Computed values

RPA@r2SCAN run on TaSiP [P4/nmm] finished: formation energy = -0.64 eV/atom
AM05 run on BaRuSb [P4/nmm] finished: calculated bandgap = 0.00 eV
r2SCAN+SOC run on Sr2PtPd3 [R-3m] finished: volume per atom = 20.1 Å³ per atom
PBEsol run on Y2ZrIr3 [P-3m1] finished: minimum optical phonon frequency ω_min at the Γ point (imaginary modes negative) = 65.12 cm-1